Computed values

[r2SCAN] Cu2GePd (space group Fmmm, No. 69): states at the Fermi level = 0.34 per eV per atom